First-principles data

The solute Ga on the (111) surface of Cu (Fm-3m) (unreconstructed, with the A step (close-packed, with a square microfacet), on the vicinal (557) surface with terraces 12.4 Å wide, one Ga per 7.6 Å of step) was studied in GGA-PBEsol (remark: the same calculation in r2SCAN+rVV10 missed its lab check; sensitive to the k-mesh; the binding is too near zero to tell its sign), where its energetic preference for the best step site over the best terrace site (positive for accumulation at steps) equals 0.04 eV, its step energy change Δβ per unit length (Ga moved from terrace to step) equals -5 meV/Å, its dilute-limit Boltzmann estimate of log10(best step site occupancy/best terrace site occupancy) at 25 °C equals 0.7, its dilute-limit Boltzmann estimate of log10(best step site occupancy/best terrace site occupancy) at 200 °C equals 0.4 and its dilute-limit Boltzmann estimate of log10(best step site occupancy/best terrace site occupancy) at 400 °C equals 0.3.